Task: estimate the r²SCAN+U result for Mo<sub>8</sub>O<sub>21</sub> [Pc].
Answer: E(lowest non-altermagnetic order) − E(lowest altermagnetic order) -4.1 meV per magnetic atom

Q: What does r²SCAN give for MnPdGa [P63/mmc]?
A: The E(lowest non-altermagnetic order) − E(lowest altermagnetic order) is -75.7 meV per magnetic atom.